According to r2SCAN+rVV10, orthorhombic Sr₃Pd [Cmcm] has a volume of 38.7 Å^3/atom.
At the r2SCAN level, a (001) slab of orthorhombic Ca₂PN₃ [Cmce] (top layer N, then Ca, from the bulk band edges) shows a valence band maximum below the vacuum level of 4.28 eV.
At the HSE06 level, a (101) slab of tetragonal tristrontium silicate [I4/mcm] (top layer a half-occupied layer of O, then O and Sr, from the bulk band edges) shows a valence band maximum below the vacuum level of 5.77 eV.
At the DD-RSH-CAM level, Sr_Si in 4H-silicon carbide (at (0, 0, 0), Wyckoff 2a) shows a ZPL energy for electron capture by the 0 charge state of 1.95 eV, a reorganisation energy λ for electron capture by a centre of charge 0 of 0.39 eV, an average phonon energy for electron capture in charge state 0 of 68 meV, a lower-bound estimate of the Huang–Rhys parameter S for electron trapping in charge state 0 of 5.6, a classical activation energy for non-radiative electron capture by a centre of charge 0 of 1.59 eV and a luminescence peak if a centre of charge 0 captures an electron radiatively of 1.57 eV.
At the r2SCAN level, tungsten hopping between interstitial positions in cubic calcium fluoride [Fm3̄m] (fluorite-type, charge state +2) (remark: 4 of the search's elastic bands or relaxations gave no result, which could hide a lower path; r2SCAN's barrier changed by -0.58 eV from the smaller supercell to the larger, so it may not be converged in the cell's size; The program warned of excitonic_instability at the lowest form or on the highest hop, so an electronic state may not be the lowest; At the highest saddle the closed shell isn't the lowest electronic state) shows an E_mig for 3D diffusion of 3.67 eV.
At the r2SCAN with HSE06 band edges level, Zn_Sr in Sr-hardystonite (strontium zinc silicate) shows a number of unpaired spins in charge state +1 of 1, a number of unpaired spins in charge state 0 of 0.00, a number of unpaired spins in charge state -1 of 1 and a number of unpaired spins in charge state -2 of 0.00.
At the HSE06 level, a (311) slab of cubic LiAlSi [F4̄3m] (top layer a half-occupied layer of Si, then Li, from the bulk band edges) shows a valence band maximum below the vacuum level of 3.94 eV.
According to r2SCAN+rVV10 with HSE06 band edges, Co_Zn in wurtzite zinc telluride (at the chemical potential limit most favorable to the defect) has a defect formation energy at the valence band maximum (q = 0) of 0.41 eV, a defect formation energy at the valence band maximum (q = -1) of 1.76 eV and a defect formation energy at the valence band maximum (q = -2) of 4.72 eV.
According to r2SCAN, a (211) slab of cubic Zr₃Zn [Pm3̄n] (top layer Zr, then ZrZn) has a Zr surface-atom displacement along the outward normal, referenced to the slab center of -0.21 Å.
According to HSE06, Oᵢ in monoclinic ordered Hf₀.₅Ti₀.₅O₂ [P2/c] has a transition level (+2/0) above E_v of 0.97 eV, a transition level (+2/0) below E_c of 3.86 eV, a transition level (0/-2) above E_v of 2.31 eV and a transition level (0/-2) below E_c of 2.52 eV.
According to r2SCAN, a random alloy of AgAl₀.₇₅Ga₀.₂₅Se₂ [I4̄2d] has a formation energy from the elements of -0.69 eV per atom.
At the r2SCAN with HSE06 band edges level, Cl_O in alpha-boron suboxide (at the chemical potential limit most favorable to the defect) shows a formation energy with the Fermi level at midgap of 2.25 eV.